formula; symmetry; system; functional; remark; result; experimental value
ordered Sn0.1Si0.9; #160; in the unit cell of GeSi9; GFN1-xTB (tight binding); doubtful: the gap is so narrow that the bands may be crossed or inverted; calculated direct band gap 0.645 eV; -
LiInO2 (lithium indium oxide); #123; at 5 GPa; vdW-DF2; -; lowest zone-center optical phonon frequency (negative if imaginary) -419.1 1/cm; -
Co4MoTi; #216; -; MACE-MPA-0 (machine-learned potential); -; volume 12.3 Å³ per atom; -
Sb2SnTe4; -; 2D sheet; DFT (PBE); -; electron affinity χ 4.29 eV; -
NbO6SnSr2; #87; -; RPBE; -; formation energy -2.50 eV per atom; -
S4Se4TiW3; #187; -; PBE+D3(BJ); -; volume 18.8 Å³ per atom; -
Al4C4Hf; #164; -; DFT (PBEsol); doubtful: it includes the strain energy of another functional's geometry; formation energy -0.29 eV per atom; -
Na2LiSbO4; P-6m2; +1% biaxial strain in the (0001) plane; DFT (PBEsol); -; strain perpendicular to the (0001) plane -0.888 %; -
ordered Sc0.25In0.25Al0.5N; #82; +2.4% [001] uniaxial strain; DFT (PBEsol); -; "cell parameter a 4.642 Å; unit-cell parameter c 9.290 Å; crystal density 4.475 g/cm^3; ⟨dNN⟩ 1.961 Å; minimum first-shell coordination distance d_min of N 1.906 Å; longest N–X distance (X = first-shell neighbor) 2.161 Å"; -
Fe7P4Sc2; #31; -; DFT (PBE); -; formation energy -0.73 eV per atom; -
fluorite-type magnesium fluoride; -; -; DFT (PBEsol); -; static dielectric constant κ 9.5; MgF2 (phase not stated): static permittivity 5.5 (radar frequency)
ordered Sn0.25Ge0.25Si0.5O2; #47; shear strain of +1.5% between the [100] and [001] directions; RPBE; -; directional harmonic mean hole mass ⟨1/mh*⟩⁻¹ 1.579 m₀; -
Lu4Mn3O10; #139; -; r2SCAN meta-GGA; -; net spin moment 0.76 μB per atom; -
Co2O4PtSn; #12; (001) biaxial strain, ε = -0.8%; DFT (PBEsol); -; "longest Co–X distance (X = first-shell neighbor) 1.910 Å; strain perpendicular to the (001) plane 0.788 %"; -
GaSe (gallium(II) selenide); -; 2D sheet; rSCAN; -; IP 6.11 eV; -
AuBiCs2I6; #123; -; revPBE; doubtful; DOS within ~0.2 eV of EF 0.198 states/eV per atom; -